Computed values

| formula | symmetry | system | functional | remark | binding energy (BE) of one additional Mn atom [eV] |
|---|---|---|---|---|---|
| monoclinic Na2CdGe2Se6 | Cc | interstitial Mn (Mn_i) | r2SCAN+rVV10 | with the framework broken | 0.08 |